pristine RuAl(110), ordered monolayer of the phosphonic acid C4H11O3P (R-PO(OH)2 → RPO3* + H2, R = butyl), 1-molecule cell, 3.99 molecules/nm² | optB88-vdW on rev-vdW-DF2 geometries (remark: not checked against measurements; r2SCAN+rVV10's magnetism here may be an artefact) | energy change per molecule on reaction of the gas with the uncoated surface (negative if energy is released) -2.37 eV
titanium silicide TiSi (Pnma), Pt diffusing by the vacancy mechanism, substituting for Si, with an Si vacancy partner, cell setting b < c < a | r²SCAN (remark: this method missed its lab check; an upper bound) | activation energy for diffusion with a frozen-in vacancy concentration 2.91 eV
a-Ga-Zn-O (cation ratio Ga:Zn = 1:1), Zn atom (bonded to 3 O and 1 H; to 4 O without the defect; 1.67 Å from the defect) at an O vacancy holding two H (charge 0; as two H on metals; the missing O was bonded to 2 Ga and 1 Zn; nearest metals Ga at 1.7 Å, Ga at 2.9 Å, Ga at 3.1 Å, Zn at 3.6 Å and Ga at 3.7 Å) | LAK on r²SCAN geometries (remark: such values missed their lab check; a learned potential made the glass; includes a lasting rearrangement of the glass) | ⁶⁷Zn quadrupolar coupling constant C_Q 11.8 MHz
wurtzite ZnO (P63mc), N on O's site next to Si on Zn's site, charge +1, Cs symmetry, atom: the defect's N, with 1 Si and 3 Zn as neighbours | r²SCAN | highest local vibrational mode (LVM) frequency with only this atom allowed to move 809 cm⁻¹ | middle principal Einstein frequency of the atom with the rest of the lattice held fixed 533 cm⁻¹ | single-atom vibrational frequency in the softest direction with all other atoms frozen 528 cm⁻¹
amorphous In2O3 network, one H2 molecule, at one cell's bottleneck, in a ring of 4 In and 4 O atoms, centred 1.81 Å from the nearest atom of the undisturbed glass, closest contact H to O 1.89 Å, at the transition state | r²SCAN+rVV10 (remark: a learned potential made the glass; bonds of the glass change; for the intact gas, which may also react with the glass) | highest harmonic frequency of the guest (host atoms fixed) 4080 cm⁻¹ | rigid-host harmonic frequency ω of guest mode 2 (in descending order of frequency) 1000 cm⁻¹ | 3rd highest harmonic eigenfrequency of the guest with the glass immobilised 870 cm⁻¹ | harmonic vibrational frequency of the guest's 4th highest mode with the glass atoms frozen 750 cm⁻¹ | harmonic vibrational frequency of the guest's 5th highest mode with the glass atoms frozen 520 cm⁻¹
Ti-Al compound TiAl3 (I4/mmm), Nb diffusing by the vacancy mechanism, Nb substituting for Al together with an Al vacancy as the initial state, whose lowest-energy solute-vacancy complex places Nb on an Ti site | RPBE on r²SCAN geometries (remark: the same calculation in r2SCAN missed its lab check) | activation energy for diffusion with a frozen-in vacancy concentration 0.97 eV
missing oxygen atom in amorphous In-Si oxide with an In-to-Si atomic ratio of 14:1, Fermi energy at EC, chemical potential set by ½O2 | r²SCAN (remark: a learned potential made the glass; not checked against measurements) | root-mean-square deviation of the formation energy from its site average, charge +2 0.70 eV
a-In-Ga-O (cation ratio In:Ga = 1:2), O atom (of a hydroxyl; neighbours Ga at 1.88 Å (which has 4 O), Ga at 1.91 Å (5 O); H at 0.984 Å; 0.98 Å from the defect) at interstitial H (charge +1; as a hydroxyl; nearest metals Ga at 2.6 Å, Ga at 2.6 Å, Ga at 2.7 Å, Ga at 3.1 Å and In at 3.3 Å), broadened by 1 eV, energy scale aligned to the experimental peak of ZnO | LAK with a full core hole on r²SCAN geometries (remark: not checked against measurements; a learned potential made the glass; includes a lasting rearrangement of the glass) | maximum cross section σ_max of the sole O K-edge absorption peak 1.38 Mb